formula & case & theory & remark & Cl 2p3/2 core-level binding energy shift ΔE$_B$ referenced to Cl in the 2.27 Å Cl–Ta bond of the free TaCl$_5$ molecule [eV] & initial-state part of the Cl 2p3/2 shift (relative to Cl bonded to Ta in gaseous TaCl5, 2.27 Å from its heavy neighbour) [eV] & final-state (screening) part of the Cl 2p3/2 shift (relative to Cl bonded to Ta in gaseous TaCl5, 2.27 Å from its heavy neighbour) [eV] \\
\hline
dried a-SiO$_2$ slab with a free OH coverage of 1.4 nm⁻² and strained Si exposed at the surface & Cl atom (bonded to Ta; one of 5 alike) of intact adsorbed TaCl5, adsorbate coverage of 0.69 per nm² & r2SCAN ΔSCF on r2SCAN+rVV10 geometries & not checked against measurements; one small patch, and a learned potential made the glass; the surface is metastable, as it has a lower form; at best metastable, as a reacted form is lower; a bond of the surface opens & -3.10 & -2.35 & -0.75 \\